LDA gives As2SrZn2 [P-3m1, no. 164] a calculated band gap of 0.48 eV.
LDA gives boron nitride [Fmm2, no. 42] (biaxial ε_∥ = +4.5%, (010) plane) a lowest optical phonon at the zone centre (negative if imaginary) of 745.0 cm⁻¹.
optB88-vdW predicts that hexagonal close-packed lanthanum metal has a density of states within about 0.2 eV of the Fermi level of 1.921 states/eV per atom.
PBEsol gives beta-YPS [C2/m, no. 12] (biaxial ε_∥ = -0.75%, (100) plane) a calculated smallest direct gap of 4.821 eV.
Stillinger-Weber (force field) gives Hg2SSe [P3m1] (+0.5% uniaxial strain along [0001]) an energy relative to the unstrained cell of 0.143 meV/atom and a uniaxial stress, positive in tension of 0.335 GPa.
PBEsol gives hexagonal yttrium monoaluminate [P63/mmc, no. 194] a calculated smallest direct gap of 3.799 eV.
r2SCAN gives HfO3Se5Ti3 [Pmm2, no. 25] (pressurized to 9 GPa) a density of states within about 0.4 eV of the Fermi level of 0.194 states/eV per atom.
PBE predicts that AlAsIn7N7 [Pm, no. 6] has a density of states within about 0.4 eV of the Fermi level of 0.059 states/eV per atom.
optB88-vdW gives HfO8Zr3 [P-4m2, no. 115] ((110) plane strained biaxially by +3%, remaining dimensions unchanged) a calculated band gap of 4.01 eV.
PBE gives HgMgTe4Zn2 [P-4m2, no. 115] an elastic constant C13 of 31.21 GPa, an elastic constant C33 of 53.21 GPa, an elastic constant C44 of 22.00 GPa, a Poisson's ratio (Hill average) of 0.311, a longitudinal speed of sound in a polycrystal of 3.300 km/s and a transverse speed of sound in a polycrystal of 1.728 km/s.
PBEsol predicts that Cs2CuF6Sb [P4/mmm, no. 123] has a shear modulus (Hill average) of 13.43 GPa, a Young's modulus (Hill average) of 34.77 GPa, an elastic constant C11 of 94.98 GPa, an elastic constant C12 of 40.26 GPa, an elastic constant C13 of 17.19 GPa and an elastic constant C33 of 16.80 GPa.
LDA predicts that CCr4N3 [Cmmm, no. 65] has a formation energy of -0.44 eV per atom.